Simulation summary

trigonal Zn3Hg2MgTe6 (P3m1, trigonal), biaxial ε∥ = -2.4%, (10-10) plane
functional: r²SCAN
average electron effective mass: 0.08 m_0